{"compound": "ZnBeO₂", "space_group": "I4̄2d", "system": "temperature: 300, grain: 20, mass of: Zn, mass: 9.0", "method": "Boltzmann equation in r2SCAN, with Zn's mass set to 9", "share of κ_lat due to interband phonon tunnelling at 300 K (r2SCAN, Boltzmann equation, mass substitution on one element) [%]": 0.66, "r2SCAN BTE 4ph share of heat-carrying phonon scattering at T = 300 K with mass substitution on one element [%]": 4.0, "κ-weighted median phonon MFP at 300 K with mass substitution on one element (Boltzmann transport, r2SCAN meta-GGA) [nm]": 87.2, "κph,a (300 K, r2SCAN BTE, modified mass for one atomic species) [W/m·K]": 80.26, "κL along b at 300 K (r2SCAN, phonon BTE, modified mass for one element) [W/m·K]": 80.26, "c-axis lattice thermal conductivity at 300 K from the Boltzmann transport equation in r2SCAN with the atomic mass of one element altered [W/m·K]": 71.11}
{"compound": "zinc tungstate", "space_group": "P2/c", "system": "temperature: 300, mass of: Zn, mass: 183.8", "method": "Boltzmann equation in r2SCAN, with Zn's mass set to 183.8", "share of κ_lat due to interband phonon tunnelling at 300 K (r2SCAN, Boltzmann equation, mass substitution on one element) [%]": 7.98, "r2SCAN BTE 4ph share of heat-carrying phonon scattering at T = 300 K with mass substitution on one element [%]": 10.5, "κ-weighted median phonon MFP at 300 K with mass substitution on one element (Boltzmann transport, r2SCAN meta-GGA) [nm]": 8.5, "κph,a (300 K, r2SCAN BTE, modified mass for one atomic species) [W/m·K]": 3.83, "κL along b at 300 K (r2SCAN, phonon BTE, modified mass for one element) [W/m·K]": 2.22, "c-axis lattice thermal conductivity at 300 K from the Boltzmann transport equation in r2SCAN with the atomic mass of one element altered [W/m·K]": 5.75}